Calculated properties

compound  symmetry  theory  remark  density ρ [g/cm3]
C₄H₁₅NO₁₂Si₅  P2₁, no. 4  r2SCAN+rVV10  -  1.96
LaZrFe₁₀  Pmmm, no. 47  r2SCAN  -  7.38
La4Ni3Sn  Pmm2  r2SCAN  -  7.03
C₃H₆Br₂Cu₂N₆  P2₁/m, no. 11  r2SCAN+rVV10  elastically unstable  3.09
Sr2La2CoW2O12  R-3m  r2SCAN+U  -  7.37
Ca₄AuGe₃  Pmm2, no. 25  r2SCAN  -  4.76
BiGa2AlO6  C2/c  r2SCAN  -  5.79
La₄NiAg₃  P4/mmm, no. 123  r2SCAN  -  7.44
Eu₃V₂O₈  C2, no. 5  r2SCAN  -  6.43
BaMnSe3  C2/c  r2SCAN+rVV10  -  5.67
La₃GaCrS₇  P6₃, no. 173  r2SCAN  -  4.60
AgAu6  R-3  r2SCAN  elastically unstable  17.4
Sr₂Rh₄SnSb₃  P4̄m2, no. 115  r2SCAN  -  8.07
YCo₃ZnB  P6/mmm, no. 191  r2SCAN  -  7.44
Ce₂SnS₅  Pbam, no. 55  r2SCAN  -  5.22
ordered SrGa₀.₅Al₃.₅  P4̄m2, no. 115  r2SCAN  -  3.26